When HfSe2 [Pa-3] is calculated with LDA, the bulk modulus B$_{0}$ is 106 GPa. We ran MACE-MPA-0 (machine-learned potential) on Zr$_{3}$N [No. 167] and found that its bulk modulus B$_{0}$ is 135 GPa. We ran SevenNet-l3i5 (machine-learned potential) on AuGaTe$_{2}$ [No. 123] (P4/mmm order with 50% unlike pairs) and found that its bulk modulus B$_{0}$ is 57 GPa. When Ga$_{6}$PAs$_{5}$ [No. 156] is calculated with PET-OMAD-S+D3(BJ) (machine-learned potential), the bulk modulus B$_{0}$ is 72 GPa. We ran PBEsol on Pb$_{6}$PAs$_{3}$ [No. 166] and found that its bulk modulus B$_{0}$ is 44 GPa. When NaNi$_{2}$ [No. 227] is calculated with r2SCAN (remark: doubtful), the bulk modulus B$_{0}$ is 82 GPa. When Hf$_{3}$Si$_{3}$N$_{8}$ [No. 146] is calculated with PET-OMAD-S (machine-learned potential), the bulk modulus B$_{0}$ is 153 GPa. When Al$_{3}$P$_{2}$As [No. 156] (on the lattice of Ga3P2As) is calculated with GFN1-xTB (tight binding), the bulk modulus B$_{0}$ is 49 GPa.